Nb5Ru (Cmmm) by r2SCAN -> D_calc 9.13 g/cm3, signed distance to the hull of all other phases (positive above) 4 meV per atom, cohesive energy per atom 6.58 eV per atom, DOS(E_F) 0.73 per eV per atom